With r2SCAN+rVV10//rev-vdW-DF2, we obtain for CH₃C(C)CCH adsorbed on the Ru (0001) facet (remark: the same calculation in rev-vdW-DF2 missed its lab check) a formation energy ΔE_f with respect to gaseous CH₄ and H₂ of 4.49 eV.
Calculations on CH₂C(O)CHC(C)O adsorbed on the Mo (321) facet with rev-vdW-DF2 (remark: this method missed its lab check) yield a formation energy (gas-phase references: CH₄, H₂O, H₂) of 2.60 eV.
Calculations on interstitial oxygen in amorphous InGaZnO₄ (at a site where it rests at charge 0 as a peroxide ion, with O bonded to Ga at 1.85 Å, In at 2.28 Å, In at 2.29 Å, and O bonded to Zn at 1.96 Å, In at 2.22 Å, Fermi level at the conduction band minimum, against ½O2) with HISS (remark: a learned potential made the glass; not checked against measurements, and a related check on crystals missed; a single hole may be bound too weakly; one site in one model) yield a formation energy of the defect in the -1 charge state of 0.16 eV.
Calculations on BH adsorbed on Ir(211) with an F precoverage of 14.6 nm⁻² (1.09 nm² cell) with r2SCAN+rVV10//rev-vdW-DF2 (remark: the same calculation in rev-vdW-DF2 missed its lab check on clean surfaces; the layer rearranges into a higher form than its reference, and a lower one may exist; the layer has a lower arrangement that the search missed) yield a formation energy ΔE_f with respect to gaseous BH₃ and H₂ of -1.79 eV and a ΔΔE_ads vs. clean surface (positive = weaker binding) of 0.98 eV.
With optB88-vdW//rev-vdW-DF2, we obtain for NBN adsorbed on the Rh (111) facet (remark: the same calculation in rev-vdW-DF2 missed its lab check) a formation energy (gas-phase references: NH₃, BH₃, H₂) of 0.02 eV.